Simulation summary

| Crystal | System | Theory | Remark | Shortest bond length Al-O [Å] | Longest bond length Al-O [Å] | Bond length Al-Cl (to the adsorbate) [Å] |
|---|---|---|---|---|---|---|
| bare α-Al2O3 (0001) substrate | surface Al atom (bonded to 3 O, and to Cl of the adsorbate; 0.5 Å above the adsorbate-free surface's top heavy atom) beside reacted Cl2 (split into Cl (on O) and Cl (on Al)), coverage = 0.73/nm2 | r²SCAN+rVV10 | other products may be lower | 1.76 | 1.77 | 2.13 |